Simulation summary

formula; space group; case; method; remark; result
sphalerite zinc telluride; -; Al interstitial defect (Alᵢ); HSE06; "a lower state may be missing; the guest may have taken a host atom's site; this method missed its lab check on levels"; "ZPL position for electron capture by a center of charge +2 1.66 eV; relaxation energy E_rel (electron capture, initial charge +2) 0.32 eV; ⟨ħω⟩ (e⁻ capture, initial q = +2) 21 meV; HR factor S, lower limit (e⁻ capture, charge state +2) 15.6; classical nonradiative multiphonon (NMP) barrier for electron capture in charge state +2 1.39 eV; emission peak energy for radiative electron capture in charge state +2 1.34 eV"
low-cristobalite SiO₂(101) (single-silanol coverage: 4.9 nm⁻²); -; band of the O-H stretch of OH bonded to Si (2 modes per cell) at the reacting site before the step O-H* + GaMe3 → O-GaMe2* + CH4, 1.6 nm² cell; rev-vdW-DF2; -; average length of the bonds undergoing the stretching vibration 0.976 Å
amorphous InGaZnO₄ quenched at 270 K/ps; -; "Zn atom (bonded to 4 O; 2.44 Å from the defect) at interstitial H (charge -1; as a hydroxyl; nearest metals Zn at 2.4 Å, Zn at 2.4 Å, In at 2.5 Å, Ga at 2.6 Å and In at 2.6 Å)"; r2SCAN; "not checked against measurements; a learned potential made the glass; metals trap two of the electrons, and in HSE06 such forms are almost never as stable as charge +1; without the cell's charged background, about 0.2 eV higher per unit of positive charge; with the core hole its sign may differ"; "ΔE_B(Zn 1s, initial state) with respect to the pristine-film Zn average 0.38 eV; initial-state ΔBE(Zn 1s) vs. the same atom without the defect 0.34 eV"
bare (010)-oriented β-Ga₂O₃ surface; -; "C atom (in C3H9Si; bonded to 3 H and Si; one of 3 alike) of the adsorbed product of the step SiMe3(NMe2) → SiMe3* + NMe2*, coverage 0.73 per nm²"; r2SCAN ΔSCF on r2SCAN+rVV10 geometries; "not checked against measurements; the surface is metastable, as it has a lower form; the product may have lower forms"; "C 1s core-level shift relative to C bonded to 3 H and one Si in gas-phase SiMe3(NMe2) 0.22 eV; C 1s BE shift (initial-state only, vs. C bound to 3 H and Si in TMSDMA gas) 1.43 eV; screening part of the carbon 1s core-level shift measured from C with 3 H and one Si as bonded neighbours in SiMe3(NMe2) vapour -1.21 eV"
gas-phase reaction Mg(NEtMe)2 + NH3 → Mg(NH2)(NEtMe) + HNEtMe; -; -; ωB97M(2)//PBE0-D3(BJ); not checked against measurements; enthalpy change of the reaction at 298 K -3.0 kJ mol⁻¹
monoclinic HfO2; P21/c; interstitial Hf, in its lowest form at each charge; HSE06; "the supercell may bias an open shell's anisotropy; not checked against measurements"; "minimum principal component of the elastic dipole tensor, charge state +3, Fermi level at the valence band maximum (positive for expansion) 15.5 eV; second-largest principal value of the elastic dipole tensor P_ij at q = +3 with the Fermi level at the valence band edge (positive sign for expansion) 29.2 eV; P_1 in the +3 charge state for E_F = E_v (elastic dipole principal values ordered P_1 ≥ P_2 ≥ P_3, positive for dilatation of the crystal) 29.5 eV"
a regular Al-O bond near the interface of amorphous HfO2 on amorphous Al2O3; -; 1.3 Å into the amorphous Al2O3 from interface 1, total charge 0, reaction: Al-O + H2 → Al-H + H-O; r2SCAN; "one path at one site in one model; the bonds that change differ from those named; only H's modes are counted, with one too many at the saddle; not checked against measurements"; "ZPE(TS) − ZPE(initial state), H isotope -0.008 eV; ZPE correction to E_a,fwd with D in place of H -0.006 eV; ΔE_ZPE,rev (H) -0.062 eV; ΔE_ZPE,rev (D) -0.044 eV; zero-point energy correction to the reaction energy, with hydrogen 0.054 eV; change in reaction energy due to zero-point energy, deuterated 0.038 eV"
pristine RuAl (110) facet; -; "O atom (in CO; bonded to C; one of 2 alike) of reacted W(CO)6 (split into C4O4W (on Al and Ru) and 2 × CO (on Ru)), coverage 1.00 per nm²"; r2SCAN on r2SCAN+rVV10 geometries; other products may be lower; "Bader atomic charge q(O) in the electronic ground state -1.14 e; final-state partial charge on O from Bader analysis, including the charge of the core hole -0.71 e; gain in QTAIM electron population of the adsorbate due to the core hole (exaggerates the charge transfer) 1.01; full span of initial-state O 1s XPS shifts within the set of like atoms (highest − lowest) 0.12 eV"
InAuLi₂; F4̄3m, No. 216; (110) top surface, current in that plane and perpendicular to [1-10], single crystal with fully diffuse surfaces; r2SCAN + a Boltzmann size-effect model; "not checked against measurements; its bulk resistivity comes from a calculation that missed its lab check"; "resistivity of a 5 nm wide square wire at 295 K 28.9 uOhm cm; resistivity of a 10 nm wide square wire at 295 K 18.8 uOhm cm; resistivity of a 20 nm wide square wire at 295 K 13.7 uOhm cm"
bare GaAs(110); -; "band of the Hf-Cl stretch of Cl bonded to Hf (the lower in wavenumber of 2 such; 2 modes per cell) at the reacting site after the step HfCl4 → HfCl3* + Cl*, 1.4 nm² cell"; rev-vdW-DF2; the product may have lower forms; average length of the bonds undergoing the stretching vibration 2.332 Å
indium phosphide; F4̄3m, No. 216; Ti substituting for In at the (111) coherent twin boundary, a rotation twin, charge +1; r2SCAN (VASP); -; "net atomic charge of Ti from Bader analysis, site nearest the fault plane 1.6 e; minimum Ti–P separation for the site nearest the fault plane 2.410 Å; Ti off-site displacement (site nearest the fault plane) 0.01 Å; Q_Bader(Ti), far from the fault 1.6 e; smallest titanium–phosphorus separation well away from the fault 2.419 Å; off-center displacement of Ti far from the fault 0.00 Å"
amorphous multicomponent oxide with In, Ga and Zn cations in a mole ratio of 10:1:1; -; "O atom (bonded to 3 In; 2.86 Å from the defect) at an O vacancy holding one H (charge +1; as H on metal; the missing O was bonded to 3 In; nearest metals In at 2.1 Å, In at 2.2 Å, In at 2.3 Å, In at 3.5 Å and In at 3.8 Å)"; HSE06 on r2SCAN geometries; "such values missed their lab check; a learned potential made the glass"; NQCC C_Q for ¹⁷O 6.21 MHz
bare MgO(100); -; "Cl atom (bonded to B, and to Mg of the surface; one of 3 alike) of intact adsorbed BCl3, coverage 0.71 per nm²"; r2SCAN ΔSCF on r2SCAN+rVV10 geometries; "its lab check passed, but had no case like this; a bond of the surface opens"; Cl 2p3/2 core ionization energy (relative to the vacuum level of the surface with no adsorbate, calibrated using one experimental peak) 203.78 eV
[Co(SO₄)(H₂O)₅]⁺(aq)/[Co(SO₄)(H₂O)₅](aq) half-cell; -; ligand, in any protonation state: sulfate; PBE0-D3(BJ)/SMD//B3LYP-D4 with 12 explicit outer waters; the method's mean absolute error on like measurements is 0.19 V; standard half-cell reduction potential versus SHE 1.92 V
amorphous Al₂O₃ with 7.2 OH per 100 Å² of surface; -; "Mo(CO)6 adsorbed on a full inhibitor layer of 1,2,4-triazole (bound by triazole + OH* → C2H2N3* + H2O; 2.7 per nm²), 1.11 nm² cell, gas at 10 Pa"; transition-state theory on rev-vdW-DF2//r2SCAN+rVV10; "not checked against measurements; one patch of a glass that a learned potential made; the slab has a lower form; with estimated vibrations"; log10(θ) at adsorption-desorption equilibrium for the intact molecule, 250 °C, reactions ignored -7.2
nickel monoaluminide; Pm3̄m, No. 221; Au impurity, rich limits set by the pure elements or spontaneous vacancies, ignoring other compounds; optB86b-vdW on r2SCAN geometries; "the same calculation in r2SCAN missed its lab check; this route is in doubt"; "equilibrium activation energy Q for diffusion via Ni vacancies in the Ni-rich limit, measured from its lowest-energy site 4.55 eV; Al-rich equilibrium activation enthalpy of diffusion via V_Ni, with its most stable site as the zero of energy 2.39 eV"